First-principles data

compound; symmetry; case; method; volumetric strain [%]
Pb3Ge2Si; P3m1; at 1.5 GPa; DFT (PBE); -3.626
Pb2RbCsI6; P4/mmm; at 3 GPa; DFT (PBEsol); -12.00
LiCl; P63mc; at 2 GPa; DFT (PBE); -6.771
HfZrBr3Cl3; P31m; at 1.5 GPa; PBE+D3(BJ); -8.101
ScGa2AlN4; P3m1; at 16 GPa; DFT (PBE); -7.947
GaInNSb; P3m1; at 0.5 GPa; rVV10; -1.149
ZnMgO2; R3m; at 4 GPa; DFT (PBEsol); -2.793
NiIrSr2O6; I4/m; at 12 GPa; DFT (PBE); -7.045